Simulation summary

r2SCAN meta-GGA predicts that the L21 HfInPd2(100) surface (top layer a half layer of Pd, then HfIn) has a surface energy per unit area of 1.81 J m-2. r2SCAN+rVV10 predicts that the tetragonal AsCuIn2Te2(001) surface [I-4m2] (top layer a half layer of Cu, then Te) has a surface energy per unit area of 0.41 J m-2.